* Ta2O5 in non-crystalline form, reaction Ta-O + HF → Ta-F + H-O of one molecule with one Ta-O bond, at one 1.9 Å bond picked as typical, with the attacked Ta bonded to 6 O, and the leaving O to 3 Ta at angles of 125° and 140° to the bond, in the product: r2SCAN+rVV10 (remark: a learned potential made the glass; the molecule splits at another bond first; the attacked bond doesn't fully break) Bader charge on the attacked Ta atom 3.00 e, AIM charge on the departing oxygen atom -1.31 e, QTAIM charge of the molecule's F atom -0.71 e, Bader charge on the transferred H atom 0.68 e